Computed values

The Ti_Cu-C_i pair in Cu (copper) (Fm-3m) (108-site supercell) was studied in PBEsol on rescaled r²SCAN geometries (remark: not checked against measurements; only an order of magnitude, with no vibrational entropy), where its log10 of the equilibrium association constant K = [XY]/([X][Y]) in dilute solution at 100 °C (pair and free-solute concentrations per host atom) equals 11.2 and its log10 of the equilibrium association constant K = [XY]/([X][Y]) in dilute solution at 400 °C (pair and free-solute concentrations per host atom) equals 6.6.
Within r²SCAN, the Ti_Al-F_i pair in CuAl2 (copper dialuminide) (I4/mcm) (θ phase structure, 96-site supercell) (remark: not checked against measurements; the interaction reaches far, so further shells and periodic images may matter; only an order of magnitude, with no vibrational entropy) is found to have a log10 of the equilibrium association constant K = [XY]/([X][Y]) in dilute solution at 100 °C (pair and free-solute concentrations per host atom) of 3.3 and a log10 of the equilibrium association constant K = [XY]/([X][Y]) in dilute solution at 400 °C (pair and free-solute concentrations per host atom) of 2.2.
The In_Ag–Rh_Ag defect pair in Ag (elemental silver) (Fm-3m) (108-site supercell) was studied in RPBE on rescaled r²SCAN geometries (remark: not checked against measurements; only an order of magnitude, with no vibrational entropy), where its log10 of the equilibrium association constant K = [XY]/([X][Y]) in dilute solution at 100 °C (pair and free-solute concentrations per host atom) equals 3.4 and its log10 of the equilibrium association constant K = [XY]/([X][Y]) in dilute solution at 400 °C (pair and free-solute concentrations per host atom) equals 2.4.
The Ru-Ru pair (Ru on Al's site) in Al (Fm-3m) (108-site supercell) was studied in RPBE on rescaled r²SCAN geometries (remark: not checked against measurements; takes r2SCAN's k-mesh correction, which is too large for this functional; the interaction reaches far, so further shells and periodic images may matter; may not be converged with the k-mesh; only an order of magnitude, with no vibrational entropy), where its log10 of the equilibrium association constant K = [XY]/([X][Y]) in dilute solution at 100 °C (pair and free-solute concentrations per host atom) equals 4.0 and its log10 of the equilibrium association constant K = [XY]/([X][Y]) in dilute solution at 400 °C (pair and free-solute concentrations per host atom) equals 2.8.
The C-N pair (interstitial C and interstitial N) in Ir (Fm-3m) (108-site supercell) was studied in RPBE on rescaled r²SCAN geometries (remark: not checked against measurements; may not be converged with the cell's size; only an order of magnitude, with no vibrational entropy), where its log10 of the equilibrium association constant K = [XY]/([X][Y]) in dilute solution at 100 °C (pair and free-solute concentrations per host atom) equals 1.7 and its log10 of the equilibrium association constant K = [XY]/([X][Y]) in dilute solution at 400 °C (pair and free-solute concentrations per host atom) equals 1.4.
Within RPBE on rescaled r²SCAN geometries, the Al-O pair (Al on Rh's site and interstitial O) in Rh (Fm-3m) (108-site supercell) (remark: not checked against measurements; the interaction reaches far, so further shells and periodic images may matter; only an order of magnitude, with no vibrational entropy) is found to have a log10 of the equilibrium association constant K = [XY]/([X][Y]) in dilute solution at 100 °C (pair and free-solute concentrations per host atom) of 11.4 and a log10 of the equilibrium association constant K = [XY]/([X][Y]) in dilute solution at 400 °C (pair and free-solute concentrations per host atom) of 6.6.
Within r²SCAN, a pair of oxygen atoms substituting for nickel in off-center positions in NiAl (nickel monoaluminide) (Pm-3m) (CsCl type structure, 108-site supercell) (remark: not checked against measurements; may include binding to the vacancy beside O; the two sharing one site, which wasn't tried, may be lower; the interaction reaches far, so further shells and periodic images may matter; only an order of magnitude, with no vibrational entropy) is found to have a log10 of the equilibrium association constant K = [XY]/([X][Y]) in dilute solution at 100 °C (pair and free-solute concentrations per host atom) of 17.7 and a log10 of the equilibrium association constant K = [XY]/([X][Y]) in dilute solution at 400 °C (pair and free-solute concentrations per host atom) of 9.6.
Within RPBE on rescaled r²SCAN geometries, the Ti-C pair (Ti on Mo's site and interstitial C) in Mo (Im-3m) (108-site supercell) (remark: not checked against measurements; the interaction reaches far, so further shells and periodic images may matter; only an order of magnitude, with no vibrational entropy) is found to have a log10 of the equilibrium association constant K = [XY]/([X][Y]) in dilute solution at 100 °C (pair and free-solute concentrations per host atom) of 3.6 and a log10 of the equilibrium association constant K = [XY]/([X][Y]) in dilute solution at 400 °C (pair and free-solute concentrations per host atom) of 2.4.
Within r²SCAN, the O-O pair (interstitial O) in Ru (P63/mmc) (96-site supercell) (remark: not checked against measurements; the interaction reaches far, so further shells and periodic images may matter; only an order of magnitude, with no vibrational entropy) is found to have a log10 of the equilibrium association constant K = [XY]/([X][Y]) in dilute solution at 100 °C (pair and free-solute concentrations per host atom) of 5.9 and a log10 of the equilibrium association constant K = [XY]/([X][Y]) in dilute solution at 400 °C (pair and free-solute concentrations per host atom) of 3.2.
A pair of hydrogen and nitrogen interstitials in Ta (tantalum metal) (Im-3m) (108-site supercell) was studied in PBEsol on rescaled r²SCAN geometries (remark: not checked against measurements; only an order of magnitude, with no vibrational entropy), where its log10 of the equilibrium association constant K = [XY]/([X][Y]) in dilute solution at 100 °C (pair and free-solute concentrations per host atom) equals 1.2 and its log10 of the equilibrium association constant K = [XY]/([X][Y]) in dilute solution at 400 °C (pair and free-solute concentrations per host atom) equals 0.9.